Computed values

[r2SCAN+U] NiInF6 [P-1, No. 2], element: Li: average binding energy Eb of Li in the voids of the host lattice = 5.91 eV/atom, average lithium insertion voltage = 5.91 V, volumetric strain ΔV/V0 due to filling with Li = 10.2 %, incorporated Li content x (atoms/f.u.) = 1, decomposition energy after filling with lithium (negative if stable) = 34 meV/atom
[DFT (r2SCAN)] KRh3Pb2 [P6/mmm]: density ρ = 9.74 g cm⁻³, cohesive energy = 3.80 eV/atom, total DOS at the Fermi energy = 0.66 per eV per atom